| crystal | symmetry | system | theory | remark | result |
|---|---|---|---|---|---|
| bismuth tantalum oxide Bi7Ta3O18 | C2/m, monoclinic | conduction electrons | HSE06 hybrid DFT | - | maximum S²σ/τ at room temperature 5.2 ×10¹⁰ W/(m K² s); maximum S²σ/τ at 600 K 12 ×10¹⁰ W/(m K² s); maximum S²σ/τ at 900 K 16 ×10¹⁰ W/(m K² s) |
| tetradymite-type Sb2Te2Se | - | conduction electrons | r2SCAN+SOC | The undoped crystal's own electrons and holes change the coefficient by 10 μV/K or more up to 10¹⁸ per cm³ at 300 K, up to 10¹⁹ at 600 K and up to 10¹⁹ at 900 K, and the second set's often at heavier doping and lower temperature too. Those values, of which some even have their sign reversed, hang on the gap, and on giving electrons and holes the same relaxation time. r2SCAN usually makes a gap too narrow. HSE06 gives these bands a gap of 0.03 eV | maximum S²σ/τ at room temperature 13 ×10¹⁰ W/(m K² s) |
| CaSb2Te4 | R-3m | electrons | HSE06+SOC | - | maximum S²σ/τ at room temperature 2.8 ×10¹⁰ W/(m K² s); maximum S²σ/τ at 600 K 9.2 ×10¹⁰ W/(m K² s); maximum S²σ/τ at 900 K 20 ×10¹⁰ W/(m K² s) |
| Li2B6O9F2 | Cc, monoclinic | free holes | HSE06+SOC | The holes are so heavy that they may hop rather than move in bands, which the calculation assumes | maximum S²σ/τ at room temperature 7.5 ×10¹⁰ W/(m K² s); maximum S²σ/τ at 600 K 7.6 ×10¹⁰ W/(m K² s); maximum S²σ/τ at 900 K 7.0 ×10¹⁰ W/(m K² s) |
| cadmium palladium oxide CdPd3O4 | Pm-3n, cubic | free holes | HSE06+SOC | - | maximum S²σ/τ at room temperature 24 ×10¹⁰ W/(m K² s); maximum S²σ/τ at 600 K 61 ×10¹⁰ W/(m K² s); maximum S²σ/τ at 900 K 88 ×10¹⁰ W/(m K² s) |
| α-strontium metasilicate | C2/c, monoclinic | free holes | r2SCAN+SOC | The holes are so heavy that they may hop rather than move in bands, which the calculation assumes | maximum S²σ/τ at room temperature 8.6 ×10¹⁰ W/(m K² s) |
| Sr2CaPN | P4/mmm, tetragonal | free holes | HSE06+SOC | - | peak relaxation-time-normalized power factor at room temperature with S at least 100 μV K⁻¹ in absolute value 5.2 ×10¹⁰ W/(m K² s) |
| WMo2S6 | P3m1 | electrons | HSE06+SOC | - | peak relaxation-time-normalized power factor at room temperature with S at least 100 μV K⁻¹ in absolute value 14 ×10¹⁰ W/(m K² s) |
| calcium copper zinc phosphide Ca4Cu3Zn2P5 | P6_3/mmc, hexagonal | conduction electrons | r2SCAN+SOC | The undoped crystal's own electrons and holes change the coefficient by 10 μV/K or more up to 10¹⁹ per cm³ at 300 K, up to 10²⁰ at 600 K and up to 10²⁰ at 900 K, and the second set's often at heavier doping and lower temperature too. Those values, of which some even have their sign reversed, hang on the gap, and on giving electrons and holes the same relaxation time. r2SCAN usually makes a gap too narrow. HSE06 gives these bands a gap of 0.59 eV | maximum S²σ/τ at room temperature 11 ×10¹⁰ W/(m K² s); maximum S²σ/τ at 600 K 37 ×10¹⁰ W/(m K² s); maximum S²σ/τ at 900 K 62 ×10¹⁰ W/(m K² s) |
| Y4C7 | P21/c | holes | HSE06+SOC | - | peak relaxation-time-normalized power factor at room temperature with S at least 100 μV K⁻¹ in absolute value 4.8 ×10¹⁰ W/(m K² s); peak relaxation-time-normalized power factor at 900 K with S at least 100 μV K⁻¹ in absolute value 31 ×10¹⁰ W/(m K² s) |
| barium silver vanadium sulfide BaAgVS4 | P2_1/m, monoclinic | free holes | HSE06+SOC | - | maximum S²σ/τ at 600 K 28 ×10¹⁰ W/(m K² s); maximum S²σ/τ at 900 K 37 ×10¹⁰ W/(m K² s) |
| Na2BeB2O5 | C2/c, monoclinic | free holes | HSE06+SOC | The holes are so heavy that they may hop rather than move in bands, which the calculation assumes | maximum S²σ/τ at room temperature 13 ×10¹⁰ W/(m K² s); maximum S²σ/τ at 600 K 16 ×10¹⁰ W/(m K² s); maximum S²σ/τ at 900 K 17 ×10¹⁰ W/(m K² s) |
| orthorhombic perovskite zinc metagermanate | - | free holes | HSE06+SOC | - | maximum S²σ/τ at room temperature 20 ×10¹⁰ W/(m K² s); maximum S²σ/τ at 600 K 32 ×10¹⁰ W/(m K² s); maximum S²σ/τ at 900 K 34 ×10¹⁰ W/(m K² s) |
| Sn3As2Te2S4 | R-3m, rhombohedral | conduction electrons | r2SCAN+SOC | The undoped crystal's own electrons and holes change the coefficient by 10 μV/K or more up to 10¹⁸ per cm³ at 300 K, up to 10¹⁹ at 600 K and up to 10²⁰ at 900 K, and the second set's often at heavier doping and lower temperature too. Those values, of which some even have their sign reversed, hang on the gap, and on giving electrons and holes the same relaxation time. r2SCAN usually makes a gap too narrow. HSE06 gives these bands a gap of 0.18 eV | peak relaxation-time-normalized power factor at room temperature with S at least 100 μV K⁻¹ in absolute value 3.3 ×10¹⁰ W/(m K² s); peak relaxation-time-normalized power factor at 600 K with S at least 100 μV K⁻¹ in absolute value 31 ×10¹⁰ W/(m K² s) |
| silver gallium telluride AgGa5Te8 | C2, monoclinic | conduction electrons | r2SCAN+SOC | The undoped crystal's own electrons and holes change the coefficient by 10 μV/K or more up to 10¹⁹ per cm³ at 600 K and up to 10¹⁹ at 900 K, and the second set's often at heavier doping and lower temperature too. Those values hang on the gap, and on giving electrons and holes the same relaxation time. r2SCAN usually makes a gap too narrow. HSE06 gives these bands a gap of 0.56 eV | peak relaxation-time-normalized power factor at 600 K with S at least 100 μV K⁻¹ in absolute value 9.7 ×10¹⁰ W/(m K² s) |
| BaH2SiP4O14 | P-1, triclinic | free holes | r2SCAN+SOC | The holes are so heavy that they may hop rather than move in bands, which the calculation assumes | maximum S²σ/τ at 900 K 11 ×10¹⁰ W/(m K² s) |
| La2Cu2O2TeSe | P4mm, tetragonal | conduction electrons | HSE06+SOC | - | maximum S²σ/τ at room temperature 11 ×10¹⁰ W/(m K² s); maximum S²σ/τ at 600 K 43 ×10¹⁰ W/(m K² s); maximum S²σ/τ at 900 K 75 ×10¹⁰ W/(m K² s) |
| barium hafnium fluoride Ba3HfF10 | Cmcm, orthorhombic | free holes | r2SCAN+SOC | The holes are so heavy that they may hop rather than move in bands, which the calculation assumes | maximum S²σ/τ at room temperature 4.9 ×10¹⁰ W/(m K² s); maximum S²σ/τ at 600 K 4.9 ×10¹⁰ W/(m K² s); maximum S²σ/τ at 900 K 4.6 ×10¹⁰ W/(m K² s) |
| C2H3KN8O2 | P-1, triclinic | conduction electrons | r2SCAN+SOC | - | maximum S²σ/τ at 900 K 8.5 ×10¹⁰ W/(m K² s) |
| ordered Mg0.125Cd0.875O | P3m1, trigonal | free holes | HSE06+SOC | - | maximum S²σ/τ at room temperature 12 ×10¹⁰ W/(m K² s); maximum S²σ/τ at 600 K 29 ×10¹⁰ W/(m K² s); maximum S²σ/τ at 900 K 41 ×10¹⁰ W/(m K² s) |
| strontium copper scandium sulfide SrCuScS3 | Cmcm, orthorhombic | free holes | HSE06+SOC | - | maximum S²σ/τ at room temperature 7.6 ×10¹⁰ W/(m K² s); maximum S²σ/τ at 600 K 24 ×10¹⁰ W/(m K² s); maximum S²σ/τ at 900 K 41 ×10¹⁰ W/(m K² s) |
| ordered HgSe0.8S0.2 | R3m, rhombohedral | free holes | r2SCAN+SOC | The undoped crystal's own electrons and holes change the coefficient by 10 μV/K or more up to 10¹⁹ per cm³ at 300 K, up to 10²⁰ at 600 K and up to 10²⁰ at 900 K, and the second set's often at heavier doping and lower temperature too. Those values, of which some even have their sign reversed, hang on the overlap, and on giving electrons and holes the same relaxation time. r2SCAN can close a real gap | maximum S²σ/τ at 900 K 38 ×10¹⁰ W/(m K² s) |
| alpha-magnesium pyrovanadate | P2_1/c, monoclinic | conduction electrons | r2SCAN+SOC | The electrons are so heavy that they may hop rather than move in bands, which the calculation assumes | maximum S²σ/τ at room temperature 3.2 ×10¹⁰ W/(m K² s); maximum S²σ/τ at 600 K 3.3 ×10¹⁰ W/(m K² s); maximum S²σ/τ at 900 K 3.1 ×10¹⁰ W/(m K² s) |
| Ba3Sr2Si2N6 | C2/c, monoclinic | conduction electrons | HSE06+SOC | - | maximum S²σ/τ at 900 K 12 ×10¹⁰ W/(m K² s) |